1. C10H12CuN4O6S2 [P-1]: r²SCAN+rVV10 per-atom electron population of the occupied Cu(3d) states 9.3, VBM-referenced center of mass of the occupied Cu 3d partial DOS -2.76 eV, per-atom electron population of the occupied C(2p) states 2.4, VBM-referenced center of mass of the occupied C 2p partial DOS -6.27 eV, per-atom electron population of the occupied O(2p) states 4.7, VBM-referenced center of mass of the occupied O 2p partial DOS -4.44 eV
2. Pd5Ag2 [R-3m]: r2SCAN per-atom electron population of the occupied Pd(4d) states 9.4, centroid of the occupied Pd 4d PDOS (EF = 0) -2.15 eV, per-atom electron population of the occupied Ag(4d) states 9.8, centroid of the occupied Ag 4d PDOS (EF = 0) -4.26 eV
3. FePd6Cu [P4/mmm]: r2SCAN per-atom electron population of the occupied Fe(3d) states 6.3, centroid of the occupied Fe 3d PDOS (EF = 0) -3.97 eV, per-atom electron population of the occupied Pd(4d) states 9.3, centroid of the occupied Pd 4d PDOS (EF = 0) -2.81 eV, per-atom electron population of the occupied Cu(3d) states 9.8, centroid of the occupied Cu 3d PDOS (EF = 0) -2.10 eV
4. BaAgTe2S4 [I-42m]: r²SCAN+rVV10 per-atom electron population of the occupied Ag(4d) states 9.8, centroid of the occupied Ag 4d PDOS (EF = 0) -3.41 eV, per-atom electron population of the occupied Ba(5p) states 6.0, centroid of the occupied Ba 5p PDOS (EF = 0) -12.65 eV, per-atom electron population of the occupied Te(5s) states 1.9, centroid of the occupied Te 5s PDOS (EF = 0) -11.38 eV